* GeS, sheet: GGA-PBE ionization potential (IP) 4.51 eV
* La3Ti2N3O4 in I-4m2, -0.5% uniaxial strain along [001]: PET-OMAD-S+D3(BJ) (machine-learned potential) atomic volume 12.8 Å³ per atom
* MgGeZnO3 in P3m1: GGA-PBE electron effective mass m* 0.66 mₑ
* K2PbClF6 in Fm-3m, at 2 GPa: rev-vdW-DF2 electronic density of states near the Fermi level (within about 0.2 eV) 0.818 states/eV per atom
* BaPd2P2 in P4/mmm, at 1 GPa: GGA-PBEsol atomic volume 19.8 Å³ per atom
* HfSiC2 in P3m1, P3m1 order with 12% unlike pairs: MACE-MPA-0 (machine-learned potential) atomic volume 13.2 Å³ per atom
* ordered Ge0.5Si1.5C3 in Cm: GGA-PBE lattice parameter a 16.90 angstrom, lattice parameter b 2.824 angstrom, c-axis lattice parameter 4.277 angstrom, theoretical density 3.841 g/cm^3, average nearest-neighbor distance ⟨dNN⟩ 1.721 angstrom, lattice angle β of the conventional cell 104.2 °
* manganese monoselenide in I-4m2, on the lattice of MnS: GGA-PBE average nearest-neighbor distance ⟨dNN⟩ 2.376 angstrom, average nearest-neighbor distance at the 4-coordinate Se site 2.376 angstrom
* HgGeSb2 in R3m, -0.8% uniaxial strain along [0001]: MACE-MPA-0 (machine-learned potential) atomic volume 33.3 Å³ per atom
* Sc5In2N7 in I4/mmm, -2.25% biaxial strain in the (001) plane: GGA-PBEsol atomic volume 11.3 Å³ per atom
* BiSbI6, two-dimensional crystal: GGA-PBEsol calculated smallest valence-to-conduction band gap at the same k-point 2.465 eV
* RbAlPBr in Cc, +1.5% biaxial strain in the (100) plane: r²SCAN calculated smallest valence-to-conduction band gap at the same k-point 2.487 eV
* Pb2HfTiO6 in P4/mmm: GGA-PBEsol atomic volume 12.9 Å³ per atom
* Mg3Sn in Pm-3m: revPBE ΔHf -0.13 eV per atom
* w-boron nitride in P63mc, -0.8% biaxial strain in the (11-20) plane: GGA-PBEsol (11-20) out-of-plane strain 0.176 %
* InBNP in P3m1, -1.6% biaxial strain in the (0001) plane: GGA-PBEsol lowest zone-center optical phonon frequency (negative if imaginary) 127.0 cm⁻¹
* RbGa3C5 in Amm2: GGA-PBE electronic density of states near the Fermi level (within about 0.2 eV) 0.323 states/eV per atom
* ordered Ta0.25Nb0.75O2 in C2/m, at 15 GPa: GGA-PBEsol lattice parameter a 9.895 angstrom, lattice parameter b 5.639 angstrom, c-axis lattice parameter 4.668 angstrom, theoretical density 7.494 g/cm^3, average nearest-neighbor distance ⟨dNN⟩ 1.970 angstrom, smallest first-neighbour distance of oxygen 1.964 angstrom
* SiGe3O8 in C2, +2% uniaxial strain along [010], other dimensions held: r²SCAN average nearest-neighbor distance ⟨dNN⟩ 1.694 angstrom, smallest first-neighbour distance of oxygen 1.622 angstrom, longest O bond length in the first coordination shell 1.750 angstrom
* ordered Sc0.5In0.5N in R-3m: GGA-PBE harmonic mean of the directional hole effective masses 0.413 mₑ, GH 98.28 GPa, Hill-averaged Young's modulus 249.2 GPa, elastic modulus C11 356.5 GPa, elastic modulus C12 103.7 GPa
* zinc-blende Si0.5Ge0.5 in F-43m: GGA-PBEsol relative total energy (P-6m2 phase taken as zero) -6.37 meV atom⁻¹
* Sc6Ni16Ge7 in Fm-3m: GGA-PBE lattice parameter a 11.63 angstrom; vs lab value: a = 11.6 Å (Mg6Cu16Si7 type)
* ZrPt2SnS8 in P2: rev-vdW-DF2 (remark: doubtful) electron effective mass m* 1.19 mₑ
* SrAl2TiO6 in P4/mmm: r²SCAN ΔHf -2.88 eV per atom
* Al2InN3 in P-3m1: DFT-LDA atomic volume 9.5 Å³ per atom
* AlInO3 in R-3c: PBE0@PBE calculated energy band gap 4.18 eV
* α-moly disilicide, -1% biaxial strain in the (110) plane: GGA-PBE lattice parameter a 3.205 angstrom, c-axis lattice parameter 7.792 angstrom, theoretical density 6.313 g/cm^3, average nearest-neighbor distance ⟨dNN⟩ 2.581 angstrom, smallest first-neighbour distance of silicon 2.575 angstrom, longest Si bond length in the first coordination shell 2.636 angstrom; vs lab value: unstrained MoSi2 (C11b, I4/mmm): a = 3.19, c = 7.83 Å; unstrained MoSi2 (I4/mmm): density = 6.31 g/cm³ (294 K)
* Ti7NbN8 in C2/m, -2% uniaxial strain along [100]: GGA-PBEsol longest N bond length in the first coordination shell 2.159 angstrom, average transverse strain 0.578 %
* Ru4Ge3C in R3: GGA-PBE (remark: without LO-TO splitting) top zone-centre optical mode 600 cm⁻¹
* ordered Ta0.5Nb0.5RuCo in Imm2: WC calculated energy band gap 0.00 eV
* Mg4H2O5 in P-3m1: GW (G0W0@PBE) calculated energy band gap 6.95 eV
* magnesium germanium nitride in R3m: revPBE+D3(BJ) atomic volume 12.2 Å³ per atom